Computed values

Calculations on monoclinic In3Al2PN3As in Pm with PET-OMAD-S (machine-learned potential) yield a Debye temperature Θ_D from the average sound velocity of 333.8 K.

With GGA-PBEsol, we obtain for a neutral Se vacancy (6-fold site) in MgY3Sc3Se8 in R-3m (30-atom cell) a DOS near E_F (about ±0.4 eV) of 0.324 states/eV per atom.

With vdW-DF, we obtain for the (0001) surface of 9R Li in R-3m (5.0 Å film) a specific surface energy of 0.6 J/m².

Calculations on the (001) surface of Ru2GeSi in P21 (9.5 Å film) with optB88-vdW (remark: doubtful: it includes the strain energy of another functional's geometry) yield a specific surface energy of 2.3 J/m².

With DFT-LDA, we obtain for In3Ga4As7 in R3 a calculated occupied-unoccupied gap of 0.000 eV.

Calculations on a (1 1 0)-oriented monoclinic lead hafnate surface in C2/m (film 3.7 angstroms in thickness) with HSE06 hybrid DFT yield an electron affinity χ of 1.6 eV.

Calculations on the (001) surface of Ta3Au2 in I4/mmm (7.6 Å film) with HSE03 yield a DOS near E_F (about ±0.2 eV) of 0.897 states/eV per atom.

Calculations on monoclinic SrScCuTe3 in P21/m with r2SCAN+rVV10 yield a CBM effective mass of 0.54 m_0.

With r2SCAN+SOC, we obtain for the (311) surface of L12 TiPt3 in Pm-3m (7.1 Å film) a DOS near E_F (about ±0.2 eV) of 0.671 states/eV per atom.

Calculations on a (110) thin film of Ir4Zn5 (~11 Å thick ({100} of the parent cubic lattice), outermost Zn replaced by Ga) with GGA-PBEsol yield an E_vac − E_F of 5.1 eV.

With r2SCAN meta-GGA, we obtain for the Pb(Ga) defect in tetragonal Li2InGaSe4 in I-4 (1 in every 5 substituted) a ΔE_sub of 1.6 eV.

Calculations on cubic TiRuIrAl in F-43m with MACE-MPA-0 (machine-learned potential) yield a Hill shear modulus of 116.8 GPa, an E_VRH of 303.8 GPa, a C11 of 399.0 GPa, a C12 of 180.2 GPa, a C44 of 122.0 GPa and a Poisson's ratio ν_H in the Hill approximation of 0.300.